Calculated properties

CHGNet 0.3.0+D3(BJ) (machine-learned potential) gives Cl8Hg2K2Pd in C2/m ((100) biaxial strain, ε = -1.5%) (remark: doubtful: it relaxed to a cell whose proportions differ from the given one's by over 8%) an energy relative to the unstrained cell of 1.206 meV/atom and a mean in-plane stress, positive in tension of -0.510 GPa.
vdW-DF-cx gives K4F3Br in Pmmm a volume of 24.1 Å³/atom.
PBEsol+D3 gives CaNaP in F-43m a formation energy of -0.90 eV/atom.
MACE-MPA-0 (machine-learned potential) gives FeHf2Si in Amm2 (remark: without LO-TO splitting) a highest zone-center phonon frequency of 325 cm-1.
Experiment gives unstrained Nb3Pt (A15, Pm-3n) a band gap of 0 eV (a metal, no gap). LDA predicts that A15 Nb3Pt in Pm-3n ((110) biaxial strain, ε = -3%) has a calculated band gap of 0.00 eV.
MACE-MPA-0 (machine-learned potential) gives Bi3Cd4Rb in P4/mmm a volume of 33.9 Å³/atom.
LDA (VWN) predicts that BiIn2Ni3 in P6/mmm has a density of states within about 0.2 eV of the Fermi level of 0.721 states/eV per atom.
rVV10 gives CAsF5N2OSe2 in P21/c a shear modulus (Hill average) of 7.00 GPa, a Young's modulus (Hill average) of 18.64 GPa and a Poisson's ratio (Hill average) of 0.331.
r2SCAN+rVV10 gives AgFePt2 in P4/mmm a density of states within about 0.2 eV of the Fermi level of 0.471 states/eV per atom, a mean Fermi velocity of 6.021 10⁵ m/s, a spin polarisation near the Fermi level of -40.75 % and a largest spin moment on one atom of 3.391 μB.
PBEsol gives AsBaNa in P-62m a density of 4.404 g/cm³, a mean distance to the nearest neighbour of 3.166 Å, a lattice constant a of 8.044 Å, a lattice constant c of 4.749 Å and a mean distance from the Na site to its 12 nearest neighbours of 3.449 Å.
r²SCAN gives BiCs2I6In in R-3 a hole mass (harmonic mean over directions) of 0.102 m_e.
HSE06 predicts that Al3AsN2P2 in P3m1 (remark: doubtful: it includes the strain energy of another functional's geometry) has a formation energy of -0.47 eV/atom.